{"compound": "Li3DyEr2Te6", "space_group": "C2/m", "method": "r2SCAN+rVV10 shifted to the HSE06 gap", "refractive index extrapolated to infinite wavelength": 2.76, "electronic part of the relative permittivity (ε_el)": 7.63, "refractive index at 589 nm": 3.12, "long-wavelength birefringence": 0.136, "optical anisotropy Δn (589 nm)": 0.262, "photon energy hν at the 1 per micron onset of direct absorption [eV]": 2.86}
{"compound": "KSn2I5", "space_group": "I4/mcm", "method": "r2SCAN+rVV10 shifted to the HSE06 gap", "refractive index extrapolated to infinite wavelength": 2.52, "electronic part of the relative permittivity (ε_el)": 6.35, "refractive index at 589 nm": 2.80, "long-wavelength birefringence": 0.112, "optical anisotropy Δn (589 nm)": 0.216, "photon energy hν at the 1 per micron onset of direct absorption [eV]": 2.42}
{"compound": "ordered Mg₀.₅Hg₀.₅Se", "space_group": "I4̄2d", "method": "r2SCAN+rVV10 shifted to the HSE06 gap", "refractive index extrapolated to infinite wavelength": 2.51, "electronic part of the relative permittivity (ε_el)": 6.32, "refractive index at 589 nm": 2.81, "long-wavelength birefringence": 0.016, "optical anisotropy Δn (589 nm)": 0.036, "photon energy hν at the 1 per micron onset of direct absorption [eV]": 1.74}
{"compound": "FrHS₃", "space_group": "P2₁", "method": "r2SCAN+rVV10 shifted to the HSE06 gap", "refractive index extrapolated to infinite wavelength": 1.96, "electronic part of the relative permittivity (ε_el)": 3.85, "refractive index at 589 nm": 2.04, "long-wavelength birefringence": 0.143, "optical anisotropy Δn (589 nm)": 0.171, "V_d": 15}
{"compound": "Ca₃Ni₂Si₄O₁₄", "space_group": "C2/c", "method": "r2SCAN+U shifted to the HSE06 gap", "refractive index extrapolated to infinite wavelength": 1.84, "electronic part of the relative permittivity (ε_el)": 3.37, "refractive index at 589 nm": 1.90, "long-wavelength birefringence": 0.101, "optical anisotropy Δn (589 nm)": 0.132, "photon energy hν at the 1 per micron onset of direct absorption [eV]": 2.87}
{"compound": "C28H28Br2Cd2N4O10", "space_group": "P-1", "method": "r2SCAN+rVV10 shifted to the HSE06 gap", "refractive index extrapolated to infinite wavelength": 1.71, "electronic part of the relative permittivity (ε_el)": 2.92, "refractive index at 589 nm": 1.75, "long-wavelength birefringence": 0.317, "optical anisotropy Δn (589 nm)": 0.350, "V_d": 27}
{"compound": "C₅H₈NO₈PSr₂", "space_group": "P1̄", "method": "r2SCAN+rVV10 shifted to the HSE06 gap", "refractive index extrapolated to infinite wavelength": 1.61, "electronic part of the relative permittivity (ε_el)": 2.59, "refractive index at 589 nm": 1.62, "long-wavelength birefringence": 0.077, "optical anisotropy Δn (589 nm)": 0.080, "V_d": 63}
{"compound": "CdPtCl₆", "space_group": "P3̄1c", "method": "r2SCAN+rVV10 shifted to the HSE06 gap", "refractive index extrapolated to infinite wavelength": 2.05, "electronic part of the relative permittivity (ε_el)": 4.22, "refractive index at 589 nm": 2.14, "long-wavelength birefringence": 0.016, "optical anisotropy Δn (589 nm)": 0.014, "V_d": 15}
{"compound": "Ni₂Al₂Se₅", "space_group": "P3̄m1", "method": "r2SCAN+rVV10 shifted to the HSE06 gap", "refractive index extrapolated to infinite wavelength": 2.85, "electronic part of the relative permittivity (ε_el)": 8.15, "refractive index at 589 nm": 3.44, "long-wavelength birefringence": 0.023, "optical anisotropy Δn (589 nm)": 0.290, "photon energy hν at the 1 per micron onset of direct absorption [eV]": 2.16}
{"compound": "Fr₃TcO₃", "space_group": "P2₁/m", "method": "r2SCAN+rVV10 shifted to the HSE06 gap", "refractive index extrapolated to infinite wavelength": 2.02, "electronic part of the relative permittivity (ε_el)": 4.09, "refractive index at 589 nm": 2.14, "long-wavelength birefringence": 0.146, "optical anisotropy Δn (589 nm)": 0.256, "photon energy hν at the 1 per micron onset of direct absorption [eV]": 2.62}
{"compound": "ordered Mg₀.₅Zn₀.₅SiO₃", "space_group": "C2/c", "method": "r2SCAN shifted to the HSE06 gap", "refractive index extrapolated to infinite wavelength": 1.65, "electronic part of the relative permittivity (ε_el)": 2.73, "refractive index at 589 nm": 1.66, "long-wavelength birefringence": 0.035, "optical anisotropy Δn (589 nm)": 0.037, "V_d": 73}
{"compound": "In₃CrS₆", "space_group": "R3", "method": "r2SCAN shifted to the HSE06 gap", "refractive index extrapolated to infinite wavelength": 2.81, "electronic part of the relative permittivity (ε_el)": 7.88, "refractive index at 589 nm": 3.13, "long-wavelength birefringence": 0.011, "optical anisotropy Δn (589 nm)": 0.029, "photon energy hν at the 1 per micron onset of direct absorption [eV]": 2.41}
{"compound": "Na₃TmBr₆", "space_group": "C2", "method": "r2SCAN+rVV10 shifted to the HSE06 gap", "refractive index extrapolated to infinite wavelength": 1.74, "electronic part of the relative permittivity (ε_el)": 3.03, "refractive index at 589 nm": 1.77, "long-wavelength birefringence": 0.008, "optical anisotropy Δn (589 nm)": 0.009, "V_d": 34}
{"compound": "CsPuSeS", "space_group": "R3m", "method": "r2SCAN+rVV10 shifted to the HSE06 gap", "refractive index extrapolated to infinite wavelength": 2.25, "electronic part of the relative permittivity (ε_el)": 5.05, "refractive index at 589 nm": 2.45, "long-wavelength birefringence": 0.199, "optical anisotropy Δn (589 nm)": 0.383, "photon energy hν at the 1 per micron onset of direct absorption [eV]": 2.32}
{"compound": "InNb₃O₉", "space_group": "P2₁", "method": "r2SCAN shifted to the HSE06 gap", "refractive index extrapolated to infinite wavelength": 2.25, "electronic part of the relative permittivity (ε_el)": 5.07, "refractive index at 589 nm": 2.33, "long-wavelength birefringence": 0.028, "optical anisotropy Δn (589 nm)": 0.030, "V_d": 23}
{"compound": "Sr₂CoMoO₆", "space_group": "P1̄", "method": "r2SCAN+U shifted to the HSE06 gap", "refractive index extrapolated to infinite wavelength": 2.32, "electronic part of the relative permittivity (ε_el)": 5.38, "refractive index at 589 nm": 2.49, "long-wavelength birefringence": 0.010, "optical anisotropy Δn (589 nm)": 0.017, "photon energy hν at the 1 per micron onset of direct absorption [eV]": 2.80}